Simulation summary

HSE06 predicts that the (1 1 0) surface plane of tetragonal AuRhNb in No. 107 (slab thickness = 4.7 Å) has a vacuum work function of 4.71 eV. PBEsol predicts that the (1 0 0) surface plane of tetragonal Al2PdPtLa in No. 129 (slab thickness = 8.7 Å) has a specific surface energy of 1.37 J m-2. HSE06 gives the (10-10) surface plane of hexagonal PdGdSb in No. 186 (slab thickness = 7.9 Å) (remark: doubtful) a calculated band-gap energy of 0.22 eV. r2SCAN gives the neutral O interstitial in orthorhombic AgYMg2 in No. 63 (32-site supercell) a density of states within about 0.4 eV of the Fermi energy of 0.550 states/eV per atom. PBEsol predicts that P replacing C in hexagonal AlZnNb4C2 in No. 187 (1 of 8 replaced) has a substitution energy E_sub of 1.41 eV. r2SCAN+D3(BJ) gives a sheet of SrBi2O4 in R-3m (1 layer) an ionization potential (IP) of 4.72 eV. r2SCAN+rVV10 predicts that Cu replacing Pt (4-fold site) in orthorhombic Ga4ZnPt3Y2 in No. 21 (1 of 9 replaced) has a density of states within about 0.4 eV of the Fermi energy of 0.467 states/eV per atom. r2SCAN gives TiNb2C in Pmn21 a density of states within about 0.4 eV of the Fermi energy of 0.585 states/eV per atom and an E_mix (ref. Nb3C and Ti3C, both Pmmn) of -2.137 meV per atom. PBEsol predicts that Ag replacing Pd (next to 8 Pd and 4 Ti) in tetragonal Pd6TiSc in No. 123 (1 of 24 replaced) (remark: doubtful) has a substitution energy E_sub of 0.48 eV. LDA predicts that tetragonal Nb2Hf2CN3 in No. 123 has a density of states within about 0.4 eV of the Fermi energy of 0.414 states/eV per atom. HSE06 gives chalcopyrite CuBSe2 in No. 122 a calculated max. energy gap near EF of 2.426 eV and a calculated occupied-unoccupied gap of 2.426 eV. AM05 predicts that Hf replacing Zr in FeB-type ZrGe (1 of 16 replaced) (remark: doubtful: it includes the strain energy of another functional's geometry) has a substitution energy E_sub of 0.35 eV. PBEsol predicts that the (10-10) surface of Fe2Ge in P-62m (17.1 Å film) has a magnetic moment of 1.41 μB/atom. r2SCAN gives the (1 1 0) surface plane of cubic IrNbMg2 in No. 216 (slab thickness = 4.5 Å) a vacuum work function of 3.75 eV. PBEsol gives the neutral O vacancy in orthorhombic InSc3O2 in No. 59 (24-site supercell) a density of states within about 0.4 eV of the Fermi energy of 0.508 states/eV per atom. HSE06 gives a neutral Ti-on-Zr antisite defect (site 1 of 2) in monoclinic TiZrMgO5 in No. 8 (48-site supercell) a calculated max. energy gap near EF of 4.720 eV and a calculated occupied-unoccupied gap of 4.720 eV.